DFT results

crystal & space group & case & method & remark & result \\
\hline
Mg$_3$STe$_2$ & P3m1 & - & PET-OMAD-S+D3(BJ) (machine-learned potential) & - & bulk modulus B$_0$ 43 GPa \\
VWSSe3 & P3m1 & on the lattice of NbWSSe3 & DFT-LDA & - & density of states N(E) averaged over approximately E$_F$ ± 0.2 eV 0.417 states/eV per atom; spin polarization P close to the Fermi level -39.77 %; largest local magnetic moment (spin contribution) 0.629 Bohr magnetons \\
WHfSe$_2$Te$_2$ & P$\bar{6}$m2 & - & vdW-DF-C09 & - & cell volume per atom 23 Å³/atom \\
Li$_2$MnCoAs$_2$ & P$\bar{4}$m2 & (001) biaxial strain, ε = +1.2% & MACE-MPA-0 (machine-learned potential) & - & elastic strain energy 1.688 meV atom⁻¹; direction-averaged in-plane stress σ$_{ip}$ (positive for tension) 1.466 GPa \\
CsCdI$_2$Br & Pmmm & uniaxial [010] strain of +2.4%, laterally clamped & DFT (PBEsol) & - & mean nearest-neighbour distance 3.107 Å; d$_{min}$(Cs–first shell) 3.979 Å; maximum distance from Cs to its first-shell neighbors 4.863 Å \\
Al$_2$TaNbO$_8$ & Cm & -1.5% [010] uniaxial strain & DFT (PBEsol) & - & maximum distance from Ta to its first-shell neighbors 2.267 Å; mean transverse normal strain 0.416 % \\
W3S4Se2 & - & sheet & DFT (PBEsol) & - & calculated energy band gap 1.9 eV \\
Pb$_4$HgS$_4$Se & Cm & - & PET-OMat-S (machine-learned potential) & - & VRH shear modulus G 15.80 GPa; Hill-averaged Young's modulus 38.52 GPa; Poisson's ratio from the Hill-averaged bulk and shear moduli 0.219; longitudinal sound speed in the polycrystalline material 2.475 km/s; speed of sound (shear waves, polycrystal) 1.485 km/s; Debye temperature (elastic) 159.8 K \\
SnGe & F$\bar{4}$3m & pressure: 4 GPa & DFT (PBEsol) & doubtful & density of states N(E) averaged over approximately E$_F$ ± 0.2 eV 0.025 states/eV per atom \\
Pb$_4$HfO$_6$ & R$\bar{3}$c & - & DFT (PBE) & - & mass per unit volume 9.804 g/cm3; mean nearest-neighbour distance 2.281 Å; a 10.26 Å; cell length c 12.29 Å; average distance from the Pb site to the atoms in its nearest-neighbour shell 2.770 Å \\
strontium diazenide & I4/mmm & - & PET-MAD-S 1.6 (machine-learned potential) & without LO-TO splitting & highest Γ-point phonon frequency 1515 cm^-1 \\
NbRuCo & Imma & - & r2SCAN meta-GGA & - & density of states N(E) averaged over approximately E$_F$ ± 0.2 eV 1.308 states/eV per atom \\